Crystal & Symmetry & Case & Functional & Remark & Result & experimental value \\
\hline
titanium(IV) oxide(B) & C2/m & - & r2SCANh & - & net magnetic moment 0.00 μB per atom & - \\
NaPt₄Cd₈ & I4/mmm & - & Eliashberg theory (on r2SCAN's linear response, with PBEsol's spin-orbit correction) & - & Sommerfeld coefficient γ in r2SCAN, with any correction for spin-orbit coupling 14.90 mJ/(mol K²); superconducting temperature by anisotropic Eliashberg theory in r2SCAN, with any correction for spin-orbit coupling 0.5 K; electron-phonon coupling λ 0.446; superconducting temperature by isotropic Eliashberg theory in r2SCAN, with any correction for spin-orbit coupling 0.3 K; London penetration depth without defects in r2SCAN, with any correction for spin-orbit coupling 43 nm; coherence length without defects in r2SCAN, with any correction for spin-orbit coupling 2958 nm & - \\
Nb3GaC & Cmcm & - & r2SCAN & - & net magnetic moment 0.00 μB per atom & - \\
Sc6FeCu5 & Immm & - & r2SCAN & - & density 5.31 g/cm³; energy above competing phases 46 meV/atom; cohesive energy 4.23 eV/atom; states at Fermi level 0.77 per eV per atom & - \\
CaCoF₆ & R3̄ & - & r2SCAN+U & - & formation energy -2.70 eV per atom & - \\
In3GaP4 & I-42m & temperature: 300 & Boltzmann equation in the hybrid HSE06 & - & mean lattice thermal conductivity in HSE06 at 300 K 46.04 W/(m K); lattice thermal conductivity in its worst direction at 300 K by the Boltzmann equation in HSE06 44.88 W/(m K); ratio of the best direction's lattice thermal conductivity to the worst's at 300 K by the Boltzmann equation in HSE06 1.04; mean width of the phonons, as a share of their frequency, in HSE06 at 300 K 0.2 %; share of the lattice thermal conductivity that is tunnelling between modes at 300 K by the Boltzmann equation in HSE06 0.00 % & - \\
orthorhombic barium silicide & Pnma & - & r2SCAN & - & lattice thermal conductivity along a at 300 K by the Boltzmann equation in r2SCAN 1.31 W/(m K); lattice thermal conductivity along b at 300 K by the Boltzmann equation in r2SCAN 1.59 W/(m K); lattice thermal conductivity along c at 300 K by the Boltzmann equation in r2SCAN 1.43 W/(m K); free path beyond which half of the heat is carried at 300 K by the Boltzmann equation in r2SCAN 33.9 nm; mean lattice thermal conductivity with one isotope of each element at 300 K by the Boltzmann equation in r2SCAN 1.45 W/(m K); share of the heat-carrying phonons' scattering that is by four-phonon collisions at 300 K by the Boltzmann equation in r2SCAN 5.0 % & thermal conductivity 1.55 W/(m K) (293 K, approximate), thermal conductivity 1.55 W/(m K) (293 K) \\
Zr₃SiC₂ & P6₃/mmc & - & anisotropic Eliashberg theory in r2SCAN & - & superconducting temperature by anisotropic Eliashberg theory in r2SCAN, with any correction for spin-orbit coupling 2.6 K & - \\
PbGa₂O₄ & Ama2 & - & r2SCAN+rVV10 with the gap of HSE06, with independent particles & - & film's extinction coefficient k at 248 nm 0.26; film's refractive index n at 248 nm 2.64 & - \\
ScMn2Ga5 & I4/mmm & (101) surface & r2SCAN & - & work function 4.42 eV & - \\
LiN & Immm & - & Boltzmann equation in r2SCAN & - & share of the lattice thermal conductivity that is tunnelling between modes at 300 K by the Boltzmann equation in r2SCAN 3.67 %; mean width of the phonons, as a share of their frequency, at 300 K by the Boltzmann equation in r2SCAN 2.31 % & - \\
V₂F₇ & C2/c & - & r2SCAN+U & - & shear modulus 19 GPa; Young's modulus 47 GPa & - \\
NaIn₅S₈ & R3̄m & - & r2SCAN+rVV10 & - & density 4.43 g/cm³; energy above competing phases 37 meV/atom; cohesive energy 3.62 eV/atom & - \\
RhSn & P213 & - & r2SCAN & - & formation energy -0.46 eV per atom & - \\
MnCo3B4 & Pm & - & r2SCAN, Reuss's bound at 300 K & - & Reuss bulk modulus at 300 K by r2SCAN 247.7 GPa & - \\
Ti₄N₅ & I4/m & compare: mixture & RPBE & - & volume in RPBE 10.49 Å³ per atom; formation energy in RPBE -1.300 eV per atom & - \\
Sc₄ZrN₄ & I4/m & - & r2SCAN & - & phonon-limited resistivity at 300 K along the best direction in r2SCAN 23.52 μΩ cm & - \\
CaGa₂S₄ (calcium gallium sulfide) & Fddd & (1 1 2) face & r2SCAN & - & surface energy 0.48 J/m² & - \\
InSb(P₂O₇)₂ & Pna2₁ & - & Boltzmann equation in r2SCAN & - & share of the lattice thermal conductivity that is tunnelling between modes at 300 K by the Boltzmann equation in r2SCAN 39.13 %; mean width of the phonons, as a share of their frequency, at 300 K by the Boltzmann equation in r2SCAN 3.66 % & - \\
Lu₃TaO₇ & C222₁ & - & r2SCAN & - & lattice thermal conductivity along a at 300 K by the Boltzmann equation in r2SCAN 1.81 W/(m K); lattice thermal conductivity along b at 300 K by the Boltzmann equation in r2SCAN 2.00 W/(m K); lattice thermal conductivity along c at 300 K by the Boltzmann equation in r2SCAN 2.65 W/(m K); free path beyond which half of the heat is carried at 300 K by the Boltzmann equation in r2SCAN 18.0 nm; mean lattice thermal conductivity with one isotope of each element at 300 K by the Boltzmann equation in r2SCAN 2.15 W/(m K); share of the heat-carrying phonons' scattering that is by four-phonon collisions at 300 K by the Boltzmann equation in r2SCAN 14.7 % & - \\
sulvanite Cu₃NbTe₄ & P4̄3m & - & r2SCAN+rVV10 & - & calculated least direct gap 1.55 eV & - \\
AgPtSbS₃ & P2₁2₁2₁ & - & r2SCAN+rVV10 & - & formation energy -0.34 eV per atom & - \\
1T-platinum disulphide & - & - & PBEsol, with HSE06's band energies & - & weighted electron mobility, the mobility times the density-of-states mass to the power 3/2 720 cm²/(V s); electron mobility along c, where the crystal is tetragonal, trigonal or hexagonal 380 cm²/(V s) & - \\
MoSeS (molybdenum sulfoselenide) & P3̄m1 & - & r2SCAN's bands fitted to HSE06's (with spin-orbit coupling) & - & band gap of the bands used, in HSE06 with spin-orbit coupling 1.29 eV & - \\
CrVO3 & R3c & - & r2SCAN+U & the magnetic order is undecided & net magnetic moment 0.00 μB per atom & - \\
Hf4O & Cmce & (011) surface & r2SCAN & - & work function 3.59 eV & - \\
LaAs₂ (lanthanum diarsenide) & P2₁/c & - & HSE06 & - & static dielectric constant 21.3 & - \\
Bi₂Mo₂O₉ & Pbcn & - & PBEsol, on the structure from r2SCANh, of the electrons alone, at long wavelengths & - & refractive index in PBEsol 2.479; birefringence in PBEsol 0.218 & - \\
(1 0 1̄)-oriented Ca₂HoTaO₆ surface & P2₁/c & - & r2SCAN & - & surface energy 1.28 J/m² & - \\
In₂Te₂Se & Cc & - & DD-r2SCANH with spin-orbit coupling & - & excess of the least direct gap over the band gap by DD-r2SCANH 0.00 eV & - \\
CN & Pnnm & - & r2SCAN & - & density 3.51 g/cm³; energy above competing phases 421 meV/atom & - \\
La₂RhZn₁₆ & R3m & - & r2SCAN with the coupling to phonons & - & Sommerfeld coefficient γ in r2SCAN, with any correction for spin-orbit coupling 29.55 mJ/(mol K²) & - \\